| crystal | space group | case | functional | remark | ballistic conductance [G₀] | ballistic conductance per cross-sectional area [×10¹⁵ S/m²] | ratio to the bulk's ballistic conductance per area | ratio to the bulk's conductivity (at the same constant relaxation time) | share of the ballistic conductance in the majority spin channel [%] |
|---|---|---|---|---|---|---|---|---|---|
| Ni | Fm$\bar{3}$m | free-standing [110] NW (diameter 0.46 nm), temperature 300 K, axial current flow, 4 atoms in the 1D unit cell | PBEsol | not checked against measurements | 5.22 | 2.39 | 1.25 | 1.30 | 29 |